Formula	Case	Functional	Remark	Result
AbA BaB AcA BaB AbA polytype of 5-layer WSe2	site order: bottom to top, uppercase = anion	HSE06-D3(BJ) on r2SCAN+rVV10 geometries	not checked against measurements	electrostatic potential jump from the vacuum below to the vacuum above -0.1 mV; vertical 2D polarization (up is positive) -0.001 pC/m
a bilayer of α-In2Se3 (fourfold side up) on α-In2Se3 (fourfold side down) in AbBcA BaCcB stacking	under a vertical pressure of 1 GPa, sites lettered from the bottom, anions in capitals	optB86b-vdW	not checked against measurements; a layer's own planes slip at some shifts, so it may keep its form only by symmetry	electrostatic potential jump from the vacuum below to the vacuum above 40.3 mV; interlayer shear mode frequency in the rigid-layer approximation 15.7 cm^-1; interlayer breathing mode of rigid layers 27.1 cm^-1; avg. ESP at upper-layer atoms minus avg. ESP at lower-layer atoms 40.6 mV
two-layer SnS2 with antiparallel alignment and atomic planes ordered AbC AcB from bottom to top	out-of-plane pressure of 8 GPa, stacking labeled bottom to top, anions in uppercase	HSE06-D3(BJ) on r2SCAN+rVV10 geometries	not checked against measurements	electrostatic potential jump from the vacuum below to the vacuum above 73.9 mV
5-layer stack of MoS2 in AbA BcB CaC BcB CbC stacking	site order: bottom to top, uppercase = anion	HSE06-D3(BJ) on r2SCAN+rVV10 geometries	not checked against measurements	electrostatic potential jump from the vacuum below to the vacuum above -50.9 mV; vertical 2D polarization (up is positive) -0.451 pC/m
a bilayer of α-In2Se3-type Ga2Se3 (fourfold side down) in AbBcA BcCaB stacking	sites lettered from the bottom, anions in capitals	optB86b-vdW	not checked against measurements; rough, as the gap is nearly or fully closed	electrostatic potential jump from the vacuum below to the vacuum above -2017.1 mV; interlayer shear mode frequency in the rigid-layer approximation 13.8 cm^-1; interlayer breathing mode of rigid layers 22.2 cm^-1
a parallel bilayer of HfSe2 on GaSe in AbbA AbC stacking	sites lettered from the bottom, anions in capitals, strained to a common lattice	optB86b-vdW	not checked against measurements	electrostatic potential jump from the vacuum below to the vacuum above -127.1 mV
an antiparallel bilayer of SnSe2 in AbC AcB stacking	under a vertical pressure of 2 GPa, sites lettered from the bottom, anions in capitals	optB86b-vdW	not checked against measurements	electrostatic potential jump from the vacuum below to the vacuum above 43.8 mV; interlayer shear mode frequency in the rigid-layer approximation 25.3 cm^-1; interlayer breathing mode of rigid layers 39.2 cm^-1; avg. ESP at upper-layer atoms minus avg. ESP at lower-layer atoms 50.0 mV
bilayer of WSSe (S-W-Se from the bottom) midway between AbA BaB and AbA CbC stacking	site order: bottom to top, uppercase = anion	rev-vdW-DF2	not checked against measurements	electrostatic potential jump from the vacuum below to the vacuum above 1365.2 mV
R-type (AbA BcB) heterobilayer of WSSe atop MoSe2 (S-W-Se with S at the interface)	stacking notation starts at the bottom, capitals mark anions, common in-plane lattice imposed on the layers	rev-vdW-DF2 in Quantum ESPRESSO on VASP's geometries	not checked against measurements; a Janus layer's step is sensitive to this code's pseudopotentials	electrostatic potential jump from the vacuum below to the vacuum above 525.1 mV
a parallel bilayer of InSe in AbbA BccB stacking	under a vertical pressure of 4 GPa, sites lettered from the bottom, anions in capitals	HSE06-D3(BJ) on r2SCAN+rVV10 geometries	not checked against measurements	electrostatic potential jump from the vacuum below to the vacuum above -1.6 mV
van der Waals stack of 6 MoSe2 monolayers arranged as AbA/BcB/AbA/BcB/AbA/BcB	site order: bottom to top, uppercase = anion	HSE06-D3(BJ) on r2SCAN+rVV10 geometries	not checked against measurements	electrostatic potential jump from the vacuum below to the vacuum above -47.2 mV; vertical 2D polarization (up is positive) -0.418 pC/m
bilayer of WSSe (S-W-Se from the bottom) on MoSSe (Se-Mo-S from the bottom) in AbA BaB stacking	stacking notation starts at the bottom, capitals mark anions, common in-plane lattice imposed on the layers	HSE06-D3(BJ) on r2SCAN+rVV10 geometries	not checked against measurements	electrostatic potential jump from the vacuum below to the vacuum above -9.6 mV